First-principles data

formula, system, theory, remark, result
3C-SiC (F-43m) containing 3.0×10²¹ cm⁻³ of substitutional Mg_C (6.25% of the C sublattice), "neutral impurities periodically arranged on sites of 3m symmetry, undoped crystal's r2SCAN cell dimensions, no spin-orbit interaction", LAK on r²SCAN geometries, "not checked against measurements; another form is close in energy, and other methods may prefer it", change in energy with doping of the lowest level arising from valence band edge splitting -0.343 eV; spectral weight in the lowest-energy level arising from valence band edge splitting 38 %; shift caused by doping in the second lowest of the levels split from the top of the valence band -0.260 eV; second-lowest-sublevel spectral weight of the split valence band edge Ev 24 %; third-lowest valence band edge sublevel shift on doping 1.578 eV; spectral weight of the third-lowest split valence-band-edge level 14 %
c-Si (Fd-3m) at a substitutional N doping level of 2.3×10²⁰ cm⁻³ (atomic fraction 0.463%), "neutral impurities periodically arranged on sites of 3m symmetry, undoped crystal's r2SCAN cell dimensions, no spin-orbit interaction", LAK on r²SCAN geometries, "not checked against measurements; another form is close in energy, and other methods may prefer it", "doping-induced shift of the lowest level of the split valence band edge (majority spin) -0.099 eV; spectral weight of the lowest level of the split valence band edge (majority spin) 9 %; ΔE_VBM (doped − undoped, 2nd-lowest sublevel, maj. spin) -0.021 eV; spectral weight of the second-lowest-energy component of the split valence band maximum in the majority-spin channel 64 %; dopant-induced energy shift of the third-lowest component of the split VBM, majority-spin channel 0.078 eV; SW of the third-lowest valence-band-edge sublevel, majority spin 24 %"
"Tl-doped Si3Ge (P-4m2, 1.5×10²¹ cm⁻³, 4.17% of Si sites substituted)", "ordered alloy, neutral dopants (periodic supercell), site neighbored by 2 Si and 2 Ge, pristine r2SCAN lattice, site symmetry mm2, spin-orbit coupling excluded", TASK on r²SCAN geometries, "not checked against measurements; another form is close in energy, and other methods may prefer it", change in energy with doping of the lowest level arising from valence band edge splitting -0.894 eV; spectral weight in the lowest-energy level arising from valence band edge splitting 9 %; shift caused by doping in the second lowest of the levels split from the top of the valence band 0.319 eV; second-lowest-sublevel spectral weight of the split valence band edge Ev 41 %; third-lowest valence band edge sublevel shift on doping 0.407 eV; spectral weight of the third-lowest split valence-band-edge level 39 %
"germanium-doped TiO2 in the anatase (I41/amd) structure (Ge on 6.25% of Ti sites, 1.8×10²¹ Ge atoms per cm³)", "neutral dopants arranged periodically, fixed undoped r2SCAN cell, without spin-orbit interaction", TASK on r²SCAN geometries, not checked against measurements, change in energy with doping of the lowest level arising from valence band edge splitting -0.062 eV; spectral weight in the lowest-energy level arising from valence band edge splitting 35 %; shift caused by doping in the second lowest of the levels split from the top of the valence band 0.069 eV; second-lowest-sublevel spectral weight of the split valence band edge Ev 63 %
AlP (F-43m) with 6.25% of the P atoms replaced by Si (1.5×10²¹ cm⁻³), "neutral dopants arranged periodically, fixed undoped r2SCAN cell, without spin-orbit interaction", r²SCAN, not checked against measurements; its carriers are neither clearly free nor bound; the valence band edge is ill-defined, change in energy with doping of the lowest level arising from valence band edge splitting -0.393 eV; spectral weight in the lowest-energy level arising from valence band edge splitting 30 %; shift caused by doping in the second lowest of the levels split from the top of the valence band 0.400 eV; second-lowest-sublevel spectral weight of the split valence band edge Ev 68 %
W-site-doped 2H-WS2 (P63/mmc) with an atomic ratio Ti/(W + Ti) of 4.17% (7.7×10²⁰ cm⁻³), "neutral dopants periodically arranged in the layered bulk, cell fixed to the undoped r2SCAN+rVV10 one, spin-orbit interaction omitted", LAK on r²SCAN+rVV10 geometries, "not checked against measurements; its carriers just fill a band of the ordered array, and might be free in a random alloy", change in energy with doping of the lowest level arising from valence band edge splitting -0.743 eV; spectral weight in the lowest-energy level arising from valence band edge splitting 10 %; shift caused by doping in the second lowest of the levels split from the top of the valence band 0.171 eV; second-lowest-sublevel spectral weight of the split valence band edge Ev 89 %
InAs (F-43m) with 6.25% of the As atoms replaced by Cl (1.1×10²¹ cm⁻³), "periodic array of neutral dopants, at the undoped r2SCAN+rVV10 lattice, site symmetry mm2, no spin-orbit coupling", TASK on r²SCAN geometries, not checked against measurements; the host is distorted throughout the cell, change in energy with doping of the lowest level arising from valence band edge splitting -0.215 eV; spectral weight in the lowest-energy level arising from valence band edge splitting 51 %; shift caused by doping in the second lowest of the levels split from the top of the valence band 0.058 eV; second-lowest-sublevel spectral weight of the split valence band edge Ev 28 %
monoclinic β-Ga2O3 (C2/m) with 4.17% of the Ga atoms replaced by Mn (1.6×10²¹ cm⁻³), "ordered neutral dopants, site CN = 6 (O neighbors), undoped-host lattice (r2SCAN), site sym. m, w/o SOC", r²SCAN, "not checked against measurements; another form is close in energy, and other methods may prefer it", "doping-induced shift of the lowest level of the split valence band edge (majority spin) -0.029 eV; spectral weight of the lowest level of the split valence band edge (majority spin) 77 %; ΔE_VBM (doped − undoped, 2nd-lowest sublevel, maj. spin) 0.082 eV; spectral weight of the second-lowest-energy component of the split valence band maximum in the majority-spin channel 19 %"